Zn-site Cu in Mg1 Sr1 Zn1 (space group P-6m2, no. 187) (on 1 of 12 sublattice sites) was studied in DFT-PBEsol, where its density of states within about 0.4 eV of the Fermi level equals 0.750 states/eV per atom. Within HSEsol, L-Mg2NF(110) surface (4.4 Å thin film) is found to have a calculated band gap of 1.06 eV. As substituting for Te (site 2 of 2) in BaSrTe2 (space group R3m) (1 in 14) was studied in HISS, where its net spin moment of the cell equals 1 μB. Within BEEF-vdW, the (100) surface of Ti2NbCN2 (space group I4mm) (9.1 Å film) (remark: doubtful: it includes the strain energy of another functional's geometry) is found to have a surface energy of 2.83 J/m2. Ag1 Au1 Cu12 Ga2 (space group Imm2, no. 44) was studied in PET-MAD-S 1.6 (machine-learned potential), where its bulk modulus equals 129 GPa. Within DFT-PBEsol, the (010) surface of InAl3AsSb3 (space group Cm) (6.5 Å film) is found to have a surface energy of 0.59 J/m2. Within hybrid DFT (HSE06), As1 Ga2 In2 P3(010) surface (space group Cm, no. 8) (8.1 Å thin film) is found to have a calculated smallest direct gap of 2.335 eV. Within DFT (r2SCAN), Ag1 Sc1 Se1 Sr1 Te2 (space group Cmc2_1, no. 36) is found to have an energy of formation of -1.38 eV/atom. A neutral missing Y atom in La1 P2 Y1 (space group R-3m, no. 166) (supercell size: 28 atoms) was studied in HISS, where its density of states within about 0.4 eV of the Fermi level equals 0.344 states/eV per atom. Na2 S3 U1(010) surface (space group C2/m, no. 12) (5.9 Å thin film) was studied in HISS, where its net moment equals 0.33 μB/atom. A (101) slab of Rh1 Sn2 (thickness: approx. 11 Å) was studied in HSEsol, where its calculated band gap equals 0.00 eV. Within DFT (r2SCAN), Co2Cu5 (space group R-3m) is found to have a lattice constant a of 2.505 Å and a lattice constant c of 43.40 Å. A neutral Cd vacancy (site 2 of 2) in Cd2HgS3 (space group P3m1) (24-atom cell, from the pure elements) was studied in DFT (r2SCAN), where its defect formation energy equals 4.23 eV. A neutral missing Au atom in Au1 Si2 Sr1 Zn1 (space group I-4m2, no. 119) (25-atom supercell, elemental reference states) was studied in r²SCAN+SOC, where its defect formation energy equals 1.48 eV. Within vdW-DF2, Al11 Co7 Ge1 (space group P1, no. 1) (two solute atoms near each other) (remark: doubtful: it includes the strain energy of another functional's geometry) is found to have an interaction energy of the pair (negative for attraction) of 0.321 eV. Hf-site vanadium in barium hafnium sulfide (space group Cmmm, no. 65) (on 1 of 6 sublattice sites) was studied in DFT (r2SCAN), where its substitution energy equals 2.99 eV. Se-site C in NaCl-type magnesium selenide (on 1 of 27 sublattice sites) was studied in hybrid DFT (HSE06) (remark: doubtful), where its calculated widest gap near the Fermi level equals 1.083 eV and its calculated gap between filled and empty levels equals 1.083 eV. In experiments on undoped MgSe (zinc blende, F-43m), the band gap is 4.05 eV (300 K). Within DFT (r2SCAN), Y-site Zr in cubic Laves phase YCo2 (space group Fd-3m, no. 227) (on 1 of 8 sublattice sites) is found to have a density of states within about 0.4 eV of the Fermi level of 0.819 states/eV per atom, a spin polarisation near the Fermi level of -51.80 %, a net spin moment of the cell of 15.47 μB and a largest spin moment on one atom of 1.378 μB. A neutral missing Pt atom in O3 Pt1 Sr1 (space group Cmcm, no. 63) (30-atom supercell, elemental reference states) was studied in DFT (r2SCAN) (remark: doubtful), where its defect formation energy equals 4.42 eV. Within DFT-PBEsol, C1 Cr1 Mo1(11-20) surface (space group P3m1, no. 156) (7.3 Å thin film) is found to have a surface energy of 3.48 J/m2. Within DFT-PBEsol, a neutral missing Zr atom in C3 Hf2 Zr1 (space group C2/m, no. 12) (supercell size: 24 atoms) is found to have a density of states within about 0.4 eV of the Fermi level of 0.328 states/eV per atom. Within HISS+SOC, Bi1 Ca1 I1 O2(100) surface (space group I4mm, no. 107) (8.0 Å thin film) is found to have an ionization energy of 6.03 eV. Ni-site Mn in Mg1 Ni2 (space group Fd-3m, no. 227) (on 1 of 16 sublattice sites) was studied in HSEsol, where its density of states within about 0.4 eV of the Fermi level equals 0.287 states/eV per atom, its spin polarisation near the Fermi level equals -2.52 % and its largest spin moment on one atom equals 3.868 μB. Ba1 Cu2 Ga5 (space group Immm, no. 71) was studied in DFT-PBEsol, where its elastic Debye temperature equals 299.7 K.